According to r2SCAN+D3(BJ), Mo2SSe2Te (space group P-6m2) has a formation energy per atom of -0.67 eV atom⁻¹.
According to LDA, ZrNb$_2$MoN$_4$ (space group P3m1, #156) (remark: doubtful: it includes the strain energy of another functional's geometry) has a formation energy per atom of -1.63 eV atom⁻¹.
At the vdW-DF3-opt2 level, TiRh2Sn (space group I4/mmm) (remark: doubtful: it includes the strain energy of another functional's geometry) shows a formation energy per atom of -0.72 eV atom⁻¹.
According to r²SCAN, YRu4As10P2 (space group P1) has a formation energy per atom of -0.53 eV atom⁻¹.
According to r2SCAN+D3(BJ), LaH$_2$Cl (space group R$\bar{3}$m, #166) has a formation energy per atom of -1.45 eV atom⁻¹.
At the SG4 level, HfZrSe$_3$ (space group R$\bar{3}$, #148) (remark: doubtful: it includes the strain energy of another functional's geometry) shows a formation energy per atom of -1.33 eV atom⁻¹.
According to MACE-MPA-0 (machine-learned potential), Ca$_3$SO$_5$ (space group Imm2, #44) has a formation energy per atom of -2.03 eV atom⁻¹.
According to PBEsol, Rb$_2$AuCl (space group R$\bar{3}$m, #166) has a formation energy per atom of -1.01 eV atom⁻¹.
According to PBEsol, ScIn3Ti2Zn2N2 (space group Fmmm) has a formation energy per atom of -0.25 eV atom⁻¹.
According to HSE06, BaSnO$_2$ (space group Pmmn, #59) has a formation energy per atom of -1.98 eV atom⁻¹.
According to PBEsol, Hf$_2$Mo$_2$C$_3$ (space group C2/m, #12) has a formation energy per atom of -0.64 eV atom⁻¹.
According to HSE06, Sr2Zr3O8 (space group C2/m) has a formation energy per atom of -3.42 eV atom⁻¹.
At the LDA+SOC level, YSiTe$_3$ (space group P$\bar{3}$1m, #162) (remark: doubtful: it includes the strain energy of another functional's geometry) shows a formation energy per atom of -0.71 eV atom⁻¹.
At the PBEsol level, Hf$_3$ZrZn$_2$In$_5$ (space group Pm, #6) shows a formation energy per atom of -0.25 eV atom⁻¹.
At the WC level, LiSrAs (space group Pnma) shows a formation energy per atom of -1.05 eV atom⁻¹.
At the PBEsol level, Zr$_8$Ir$_5$RhCo$_2$ (space group Cm, #8) shows a formation energy per atom of -0.72 eV atom⁻¹.
According to r²SCAN, YIrO$_4$ (space group P2$_1$/c, #14) has a formation energy per atom of -2.10 eV atom⁻¹.
According to HSE06, Tl$_2$AlGaSe$_4$ (space group I$\bar{4}$2m, #121) has a formation energy per atom of -0.76 eV atom⁻¹.
According to PBEsol, Zn3Al4Ga (space group R-3m) has a formation energy per atom of 0.03 eV atom⁻¹.
At the PBEsol level, Na3Cu3P2Se4S4 (space group P1) shows a formation energy per atom of -0.50 eV atom⁻¹.
At the SevenNet-0 (machine-learned potential) level, MnCo$_3$Ga$_2$ (space group Cmmm, #65) shows a formation energy per atom of -0.23 eV atom⁻¹.
At the OFR2 level, NbMo2 (space group Fd-3m) shows a formation energy per atom of 0.10 eV atom⁻¹.
According to mBEEF, CaPbMo$_2$O$_8$ (space group I$\bar{4}$, #82) has a formation energy per atom of -2.42 eV atom⁻¹.
According to PBEsol, Na6OTe2 (space group P-3m1) has a formation energy per atom of -1.00 eV atom⁻¹.